* reaction Ru(tmm)(CO)3* → Ru(CH2C(CH)CH2)(CO)3* + H* on Al-terminated RuAl(100) precovered with 6.2 CH3 per nm², 1.61 nm² cell, tmm: trimethylenemethane: RPBE//rev-vdW-DF2 (remark: the barrier may be too high, as the path starts above the reactants' lowest state; the barrier may be too low, as DFT didn't follow the whole path) apparent activation energy relative to the gas-phase reactant 3.12 eV, transition-state destabilisation relative to the clean surface, both energies referenced to the gas (positive = less stable) 1.92 eV
* amorphous In-Zn-O with In:Zn = 1:2, O atom (bonded to 2 In and 2 Zn; 3.66 Å from the defect) at an O vacancy with one H 2.9 Å away (charge -1; as H on metal; the missing O was bonded to 1 In and 3 Zn; the metals nearest to the vacant site are Zn at 1.5 Å, Zn at 1.6 Å, Zn at 1.9 Å, In at 2.7 Å and In at 2.9 Å): r2SCAN (remark: not checked against measurements; a learned potential made the glass; metals trap two of the electrons, and in HSE06 such forms are almost never as stable as charge +1; without the cell's charged background, about 0.2 eV higher per unit of positive charge; with the core hole its sign may differ) O 1s binding energy shift in the initial-state approximation, relative to the O mean in the pristine film 0.26 eV, initial-state chemical shift of the O 1s XPS binding energy from the same atom's defect-free value 0.08 eV
* hafnia in Pca2$_{1}$, No. 29, silicon on the hafnium site next to a vacancy on the oxygen sublattice, charge -3, spin 1/2, on the O site with 3 Hf at a mean 2.10 Å, about C1 symmetry, nucleus: Hf with 6 O at 2.08 to 2.76 Å and 1 Si at 2.59 Å, 2.59 Å from the atom with the most spin: HSE06 (remark: the electron may be partly the host's own) spin-up minus spin-down electron count in the atom's Voronoi cell 0.216 electrons, site-projected net spin of s character (PAW sphere) 0.001 electrons, spin-up minus spin-down p occupation in the atom's PAW sphere 0.002 electrons, d-projected spin magnetization within the atom's PAW sphere 0.163 electrons
* wurtzite ZnO in P63mc, In on Zn's site next to a vacancy of O, net spin 0 μB at charge +3 and 1 μB at charge +2, in a metastable form at charge +2: r2SCAN (remark: one charge is never the lowest (negative U); the pair isn't bound at some charges; one charge would lose its carrier to a band; this method missed its lab check) (3+/2+) thermodynamic transition level above the valence band edge -0.01 eV, (3+/2+) thermodynamic transition level below the conduction band edge 1.27 eV
* α-cristobalite SiO2(101) with 4.9 single silanols per nm², reaction O-SiMe2Cl* + O3 → O-SiMeCl(OOOMe)* (oxidant's insertion; following O-H* + SiMe2Cl2 → O-SiMe2Cl* + HCl; the grafted Si is bonded to one O of the surface), 1.63 nm² cell: r2SCAN+rVV10 (remark: not checked against measurements) reactant adsorption energy (negative if bound) -0.10 eV, product energy referenced to the separated reactants -2.86 eV, reaction energy at the most stable site found, from separated reactants to product -2.92 eV
* hydrogen interstitial (H_i) in amorphous In-Sc oxide with In:Sc = 5:1, site-averaged: HSE06 (remark: a learned potential made the glass; not checked against measurements; only 4 of 12 sites gave a value; in r2SCAN it would probably ionise first at most sites) lowest single-hop barrier from metal-bound H to hydroxyl, charge state -1 1.02 eV
* bare Cu(100), surface Cu atom (bonded to 8 Cu, and to O of the adsorbate; 0.1 Å above the adsorbate-free surface's top heavy atom; one of 2 alike) beside intact adsorbed H2O2, coverage 0.99 per nm²: r2SCAN on r2SCAN+rVV10 geometries (remark: at best metastable, as a reacted form is lower) ground-state Bader charge of Cu 0.13 e, atoms-in-molecules (AIM) charge on Cu with the core vacancy present and its charge counted 0.61 e
* reaction Ru(CH2CHCHCH2)(PhEt)* + O* → Ru(CH2CHCHCH2)* + cyclo[C(CH2CH3)(O)CHCHCHCHCH]* on Ru(0001) precovered with 5.0 O per nm², 1.59 nm² cell, PhEt: ethylbenzene: harmonic transition-state theory on optB88-vdW//rev-vdW-DF2 (remark: the same calculation in rev-vdW-DF2 missed its lab check on clean surfaces' barriers; a pose with a barely broken bond is lower; an adsorbed state may be short-lived; the barrier may be far too high, as the path may not begin at the reactant's lowest pose; the barrier may be too low, as DFT didn't follow the whole path; DFT didn't follow the whole path; may be too fast, as any rise to the separated fragments isn't counted) log10 of the forward rate coefficient in s⁻¹ per surface site at 200 °C, for unit coverages of the reactants 0.0, log10 of the forward rate coefficient in s⁻¹ per surface site at 300 °C, for unit coverages of the reactants 2.3, log10 of the forward rate coefficient in s⁻¹ per surface site at 400 °C, for unit coverages of the reactants 3.9
* H interstitial in low-density amorphous InGaZnO$_{4}$ (4.75 g/cm³), 168-atom model no. 3: DD-PBE0 + transition-state theory with r2SCAN prefactors (remark: a learned potential made the glass; the activation energy is too high, to judge by measurements) base-10 logarithm of the defect diffusivity in cm²/s at 100 °C in the +1 charge state -23.5, base-10 logarithm of the defect diffusivity in cm²/s at 200 °C in the +1 charge state -18.9, base-10 logarithm of the defect diffusivity in cm²/s at 300 °C in the +1 charge state -15.9
* Ir(C$_{2}$H$_{4}$)$_{2}$(acac)/H$_{2}$O thermal ALD process for Ir on Ir(211), doses: 10 Pa for 2 s then 100 Pa for 10 s, with 5 s purges, acac: acetylacetonate: a mean-field microkinetic model on RPBE//rev-vdW-DF2 (worse than guessing on published processes) (remark: this model missed its lab check; every site acts as a step edge in the model; the model has no sink for the precursor's carbon, so any that stays limits growth; no growth of Ir, with solid C favoured; that may be false, as this functional puts deposition too far uphill) net growth per cycle (GPC) of Ir at 100 °C 0.015 atoms/nm², net growth per cycle (GPC) of Ir at 200 °C 0.013 atoms/nm²
* initially bare GaAs(110), after adsorbing 13.3 F per nm², reaction HF(g) → F(surface) + 1/2 H2(g), 1.35 nm² cell: rev-vdW-DF2//r2SCAN+rVV10 (remark: r2SCAN+rVV10 missed its lab check on metals; a rebuilt layer, which a real surface needn't reach) mean reaction energy between zero coverage and this coverage -0.58 eV
* amorphous In-Ga-Zn-O (In:Ga:Zn = 2:3:1), O atom (bonded to 2 In, 1 Ga and 1 Zn; 3.85 Å from the defect) at interstitial H (charge -1; as H on metal; nearest metals Zn at 1.7 Å, Ga at 2.0 Å, In at 2.2 Å, In at 2.3 Å and Zn at 2.9 Å): LAK on r2SCAN geometries (remark: such values missed their lab check; a learned potential made the glass; usually not the lowest form at this charge; the sign means little, as η is near 1) ¹⁷O C_Q 1.84 MHz